- C1 Tc3 Th1 in Pm-3m, no. 221, wavelength: 633, thickness: 10: DFT-PBEsol chroma C* 3, share of sunlight that a flat surface absorbs 42 %, share of daylight that a film 10 nm thick passes 26 %, width of the hyperbolic range of photon energy 0.00 eV
- K1 Na1 Sn1 in P6_3/mmc, no. 194, wavelength: 1064, thickness: 10: DFT-PBEsol chroma C* 10, share of sunlight that a flat surface absorbs 42 %, transmittance of daylight through a film 10 nm thick 31 %, width of the hyperbolic range of photon energy 0.83 eV, contrast of the reflectance between polarisations at 1064 nm 66 points
- Au1 Ca2 In1 in Fm-3m, no. 225, wavelength: 633, thickness: 10: DFT-PBE chroma C* 4, share of sunlight that a flat surface absorbs 31 %, transmittance of daylight through a film 10 nm thick 45 %, width of the hyperbolic range of photon energy 0.00 eV, contrast of the reflectance between polarisations at 633 nm 0 points
- Al4 Ge2 Ni1 Y1 in R-3m, no. 166, wavelength: 633, thickness: 10: DFT-r2SCAN chroma C* 4, share of sunlight that a flat surface absorbs 51 %, share of daylight that a film 10 nm thick passes 20 %, width of the hyperbolic range of photon energy 0.00 eV